DFT results

| crystal | symmetry | theory | ⟨d⟩ from the Ga site to its 3 NNs [Å] |
|---|---|---|---|
| GaB<sub>7</sub>N<sub>6</sub>P<sub>2</sub> | Cm | PBE+D3(BJ) | 1.899 |